Computed values

compound  symmetry  functional  highest Gamma-point phonon wavenumber of the calculated cell [1/cm]
AgHg3BiO6  R-3c  SevenNet-l3i5+D3(BJ) (machine-learned potential)  524.2